1. NaCaSiO₄H [P2₁], holes: HSE06+SOC (remark: The holes are so heavy that they may hop rather than move in bands, which the calculation assumes) Seebeck coefficient α for a doping density of 1e+18/cm³ at 300 K 754 uV/K, Seebeck coefficient α for a doping density of 1e+19/cm³ at 300 K 556 uV/K, Seebeck coefficient α for a doping density of 1e+20/cm³ at 300 K 358 uV/K, Seebeck coefficient α for a doping density of 1e+21/cm³ at 300 K 167 uV/K